Computed values

formula  symmetry  method  DOS within ~0.2 eV of E_F [states/eV per atom]
ZrMoV4  F-43m  AM05  1.450
Sr2ZnCd3Al2Si2  C2  r2SCAN  0.239